{"compound": "BaLaTi2O6 (barium lanthanum titanium oxide)", "space_group": "No. 123", "system": "at 5 GPa", "method": "PBEsol", "mean density of states in a window of roughly ±0.2 eV centred on E_F [states/eV per atom]": 0.251}
{"compound": "ordered Ge1.5Si0.5C", "space_group": "No. 8", "method": "r²SCAN", "enthalpy of formation [eV/atom]": 0.44}
{"compound": "Ta4Co7Ag intermetallic", "space_group": "No. 166", "system": "-1% uniaxial strain along [1-100]", "method": "HSEsol", "net magnetization [μB/atom]": 1.34}
{"compound": "Y6Sc2O (yttrium scandium oxide)", "space_group": "No. 225", "method": "MACE-MPA-0 (machine-learned potential)", "Voigt–Reuss–Hill shear modulus [GPa]": 25.80, "Hill-averaged Young's modulus [GPa]": 66.94, "elastic tensor component C11 [GPa]": 70.87, "elastic tensor component C12 [GPa]": 47.11, "elastic tensor component C44 [GPa]": 43.06, "Voigt-Reuss-Hill Poisson ratio ν_VRH": 0.297}
{"compound": "ZrS3", "space_group": "P21/m", "method": "SCAN+rVV10", "volume per atom [Å^3/atom]": 21.0}
{"compound": "Au6BBi2", "space_group": "No. 225", "system": "on the lattice of Pd6BBi2", "method": "r²SCAN", "mean density of states in a window of roughly ±0.2 eV centred on E_F [states/eV per atom]": 0.329}
{"compound": "PbAt2", "space_group": "No. 186", "method": "LDA", "calculated E_g (direct) [eV]": 1.391}
{"compound": "C5H13Cl3N2Cd", "space_group": "No. 4", "method": "DD-r2SCANH", "calculated E_g (direct) [eV]": 7.936}